Computed values

Task: estimate the r2SCAN result for a Ga atom (bonded to 4 O at 1.77 to 1.89 Å) in amorphous-phase InGaZnO₄ (pristine, quenched model 8) (remark: such values missed their lab check; a learned potential made the glass).
Answer: quadrupole interaction constant C_Q of the ⁷¹Ga nucleus -27.6 MHz and η (EFG) 0.09